Computed values

r²SCAN+rVV10 run on a-C:H (5 at.% H, 3.152 g/cc) (remark: a learned potential made the glass) finished: Young's modulus = 761 GPa, mean coordination = 3.76, mean bond length = 1.521 Å, formation energy = 0.572 eV/atom, pressure = 13 GPa
r²SCAN+rVV10 run on a-Si0.347B0.467N0.187:H (25 at.% H, 2.157 g/cc) (remark: a learned potential made the glass) finished: Young's modulus = 131 GPa, mean coordination = 4.46, mean bond length = 1.866 Å, formation energy = -0.154 eV/atom, pressure = 2.3 GPa
r²SCAN+rVV10 run on a-SiB1.286C1.381N1.095 (2.329 g/cc) (remark: a learned potential made the glass) finished: Young's modulus = 206 GPa, mean bond length = 1.694 Å, formation energy = -0.221 eV/atom, pressure = -6.3 GPa
r²SCAN+rVV10 run on a-B-N-C (39 at.% N and 13 at.% C, balance B, 3.109 g/cc) (remark: a learned potential made the glass) finished: Young's modulus = 522 GPa, mean coordination = 3.79, mean bond length = 1.554 Å, formation energy = -0.568 eV/atom, pressure = 13 GPa